DFT results

formula & symmetry & case & functional & result \\
\hline
Ru₅AuGa₆ & Immm & - & r2SCAN & density of states within about 0.4 eV of the Fermi energy 0.420 states/eV per atom \\
Ti₃Bi & C2 & V_Bi×, 32-atom simulation cell & PBEsol & density of states within about 0.4 eV of the Fermi energy 1.146 states/eV per atom \\
Y₂Ir₆B & Fm3̄m & - & PBEsol & density of states within about 0.4 eV of the Fermi energy 0.497 states/eV per atom; Hill-averaged shear modulus GH 126.8 GPa; VRH-averaged elastic modulus E 324.6 GPa; C11 397.6 GPa; C12 170.5 GPa; C44 136.5 GPa \\
Ca₄Ag₃AuPb₈ & I4̄2m & - & r²SCAN+SOC & density of states within about 0.4 eV of the Fermi energy 0.450 states/eV per atom \\